Computed values

compound & symmetry & case & functional & spectrally averaged (400–700 nm) volume-normalised absorption of a small nanosphere in water [μm² per μm³] & spectrally averaged (700–1350 nm) volume-normalised absorption of a small nanosphere in water [μm² per μm³] & average interband ε$_{2}$ from 800 to 2500 nm \\
\hline
intermetallic ScSn$_{3}$ & Cmcm & wavelength: 633, thickness: 10 & GGA-PBEsol & 11.9 & 2.9 & 62.7 \\
intermetallic Mg$_{2}$Cd & I4/mmm & wavelength: 633, thickness: 10 & GGA-PBEsol & 4.5 & 1.1 & 46.7 \\